DFT results

## methylated amorphous SiO2 with 2.8 Si-CH3/nm² and 1.4 OH/nm² (model of SiOCH), reaction O-H* + Si3H8 → O-SiH(SiH3)2* + H2, 1.45 nm² periodic slab model
HSE06-D3(BJ)//r2SCAN+rVV10 results
remark: not checked against measurements; one patch of a glass that a learned potential made; the slab may have a lower form
reaction energy (from the separated reactants to the adsorbed products): -1.12 eV
reaction energy (from the separated reactants to the separated products): -1.05 eV
desorption energy of the gaseous product: 0.08 eV

## amorphous Si3N4 bearing 4.3 fluorine atoms and 4.3 NH groups per square nanometer, reaction N-H* + HfCp(NMe2)3 → N-Hf(C5H5)(NMe2)2* + HNMe2 (HfCp(NMe2)3 = (cyclopentadienyl)tris(dimethylamido)hafnium), 1.16 nm² periodic slab model
ωB97M-V//r2SCAN+rVV10 results
remark: not checked against measurements; its edge-sharing tetrahedra may be unusually reactive; one patch of a glass that a learned potential made; other bonds change too; the slab has a lower form
reaction energy (from the separated reactants to the adsorbed products): -1.81 eV
reaction energy (from the separated reactants to the separated products): -0.78 eV
desorption energy of the gaseous product: 1.04 eV

## the reaction AlF2* → AlF* + F* on Al-terminated Al3Ti(110)
RPBE//rev-vdW-DF2 results
remark: this method puts whole depositions too far uphill
reaction energy (each species adsorbed separately): 0.52 eV

## bond scission of adsorbed H2O that gives OH* and H* on copper (111)
r2SCAN+rVV10//rev-vdW-DF2 results
remark: not checked against measurements
reaction energy (each species adsorbed separately): -0.28 eV

## breakdown of CH2CO already adsorbed on ruthenium (10-11) into CH2* and CO*
rev-vdW-DF2 results
remark: not checked against measurements
reaction energy (each species adsorbed separately): -0.52 eV

## bare Mo(110), reaction [C4H7O]* + Mo(cht)(CO)3 → [C4H7O]Mo(cht)(CO)2* + CO (Mo(cht)(CO)3 = tricarbonyl(cycloheptatriene)molybdenum) at a full inhibitor layer of butanal (bound by butanal → C4H7O* + ½ H2; 5.9 per nm²), less one molecule per cell,, 1.54 nm² cell
rev-vdW-DF2//r2SCAN+rVV10 results
remark: not checked against measurements; a spectator ligand has slipped on or left its metal
reaction energy (from the separated reactants to the adsorbed products): 1.15 eV
reaction energy (from the separated reactants to the separated products): 1.31 eV

## bare (100) face of TiN, reaction Ru(dmbd)(CO)3 → Ru(dmbd)(CO)2* + CO* (Ru(dmbd)(CO)3 = tricarbonyl(2,3-dimethylbutadiene)ruthenium) at a full inhibitor layer of trimethoxy(propyl)silane (bound by Si(nPr)(OMe)3 → SiC5H13O2* + CH3O*; 1.7 per nm²), 1.78 nm² periodic slab model
rev-vdW-DF2//r2SCAN+rVV10 results
remark: not checked against measurements
reaction energy (from the separated reactants to the adsorbed products): 0.40 eV

## otherwise clean Ge(001)-2×1, strained by −1.5% in its plane, reaction PH2* → PH* + H* (decomposition of an adsorbed fragment; the group's H moves to a surface Ge atom that is two bonds from its site, and its P atom bonds to a surface Ge atom that is two bonds from its site) at the two atoms of one dimer (Ge-PH2 and Ge-H), 2.48 nm² cell
rev-vdW-DF2//r2SCAN+rVV10 results
remark: not checked against measurements; a state with two lone dangling bonds may have a lower, spin-polarized form
reaction energy: 0.70 eV